Calculated properties

Calculations on post-anneal Si (20 nm layer with [P] = 1×10²¹ cm⁻³, substrate [B] = 1×10¹⁸ cm⁻³, T = 1250 °C, t = 0.007 s) with r2SCAN solubility by mass action in a pair-diffusion simulation yield a N_active at the surface of 33.8 10¹⁹ cm⁻³.
Calculations on Ge (top layer: 50 nm, [P] = 2×10¹⁹ cm⁻³, substrate: [Ga] = 1×10¹⁷ cm⁻³, anneal: 10000 s at 525 °C) with VASP (PBE) yield a N_active at the surface of 1.87 10¹⁹ cm⁻³.
Calculations on Si:P (60 nm, 1×10²¹ cm⁻³) on Si:In (1×10¹⁸ cm⁻³) annealed 0.001 s at 1250 °C with interstitial ratio C_I/C_I* = 0.6 with r2SCAN solubility by mass action in a pair-diffusion simulation yield a N_active at the surface of 32.6 10¹⁹ cm⁻³.
With r2SCAN solubility by mass action in a pair-diffusion simulation, we obtain for 35 nm Si layer doped with 4×10²⁰ cm⁻³ As on a substrate doped with 1×10¹⁷ cm⁻³ B after annealing at 1100 °C for 0.3 s a N_active at the surface of 11.9 10¹⁹ cm⁻³.
Calculations on 60 nm of Ge with 3×10²⁰ cm⁻³ Ga on 1×10¹⁷ cm⁻³ Sb, after 200 s at 700 °C with r2SCAN solubilities by mass action, with pair-diffusion equations yield a N_active at the surface of 29.9 10¹⁹ cm⁻³.
Calculations on 20 nm Si layer doped with 4×10²⁰ cm⁻³ As on a substrate doped with 1×10¹⁷ cm⁻³ Ga after annealing at 1250 °C for 0.006 s with r2SCAN solubility by mass action in a pair-diffusion simulation yield a N_active at the surface of 19.0 10¹⁹ cm⁻³.